When LaCu3Al2 (space group Cmmm) is calculated with r2SCAN, the shear modulus is 55 GPa and the Young's modulus is 139 GPa.

When rhombohedral calcium tantalum oxide (Ca7Ta8O27) (space group R3m) is calculated with r2SCAN, the net moment is 0.00 μB/atom.

When monoclinic calcium magnesium cadmium telluride (CaMg3CdTe5) (space group P2_1) is calculated with r²SCAN+rVV10, the bulk modulus is 36 GPa.

When trigonal nickel vanadium oxide (Ni6V2O9) (space group P-31c) is calculated with PBE0, the calculated least direct gap is 3.73 eV, the density is 6.10 g/cm³ and the energy above competing phases is 44 meV/atom.